1. clean Ge(111)-2×2 with adatoms, neutral S atom on Ge's site, 1.66 nm² cell: RPBE//r²SCAN+rVV10 (remark: r2SCAN+rVV10 missed its lab check; includes a rearrangement of the surface) segregation energy L6 → L1 (under adatom), negative = favourable -1.49 eV, E_seg(6→2), negative = favourable -1.63 eV